Simulation summary

Calculations on amorphous AlLaSiO$_{x}$ (Al:La:Si = 75:20:5) with HSE06 hybrid DFT (remark: a learned potential made the glass) yield a calculated electronic gap counting tail states of 5.34 eV. Calculations on amorphous W–Co–B (51 at.% W, 9 at.% Co and 40 at.% B) with r2SCAN meta-GGA (remark: a learned potential made the glass) yield a density ρ of 14.87 g/cm3, an average CN of 11.2, an average bond distance of 2.527 Å and a per-atom formation energy of 0.0174 eV atom⁻¹.